Computed values

gas-phase dissociative electron attachment e⁻ + MoCpF → MoF⁻ + Cp by r2SCAN-D4//ωB97X-D3(BJ) (remark: not checked against measurements; a ground state's spin is unsure) → reaction threshold energy from thermochemistry at 0 K 3.13 eV
gas-phase dissociative ionization e⁻ + HfCpBr → HfCp⁺ + Br + 2 e⁻ by PBE0-D3(BJ)//ωB97X-D3(BJ) (remark: not checked against measurements; a ground state's spin is unsure) → reaction threshold energy from thermochemistry at 0 K 10.72 eV
dissociative electron capture by MoO2Cl(OH) in the gas phase giving MoO2Cl + OH⁻ by B2GP-PLYP-D3(BJ)//ωB97X-D3(BJ) (remark: not checked against measurements) → reaction threshold energy from thermochemistry at 0 K 2.95 eV
the gas-phase dissociative ionization e⁻ + NbBr3 → NbBr2⁺ + Br + 2 e⁻ by CCSD(T)//ωB97X-D3(BJ) (remark: not checked against measurements) → reaction threshold energy from thermochemistry at 0 K 11.58 eV